Simulation summary

* Nb₂O₅ [P2₁/m]: MS1 (remark: doubtful) hole effective mass m_h* harmonically averaged over directions 3.475 m0
* SiSe2 [P-4m2], sheet, 2 layers: rSCAN hole effective mass m_h* harmonically averaged over directions 0.521 m0